## Al2 Ca1 O4 in P21/m, neutral vacant oxygen site
r²SCAN results
change of the net moment by a vacancy: 0.00 μB

## Cs1 Sc1 Se3 Zn1 in Cmcm
G0W0@r2SCAN results
calculated band gap by G0W0: 3.29 eV